Computed values

r2SCAN gives the complex formed by interstitial H and substitutional Si on the La site (H$_{\mathrm{i}}$–Si$_{\mathrm{La}}$) in hexagonal La$_{2}$O$_{3}$ (#164) (defect charge of 0) (remark: such values missed their lab check, which had only other elements) a defect-induced change in the 3d binding energy of one lanthanum atom 2.0 Å from the center of the defect (initial-state model, relative to the perfect crystal) of 0.23 eV, an initial-state La 3d core-level binding-energy shift relative to the perfect crystal, averaged over 2 atoms 2.5 Å from the defect center of 0.28 eV and a defect-induced change in the 3d binding energy of one lanthanum atom 4.8 Å from the center of the defect (initial-state model, relative to the perfect crystal) of 0.19 eV.